Calculated properties

When BaYZn2Ge2 (P-3m1) (spin-orbit: if heavy) is calculated with anisotropic Eliashberg theory in r²SCAN, the superconducting transition temperature from anisotropic Eliashberg theory in r2SCAN, including any correction for spin-orbit coupling is 2.4 K. We ran DFT (r2SCAN) on double perovskite Ba₂O₆SbSc and found that its E_form is -2.95 eV/atom.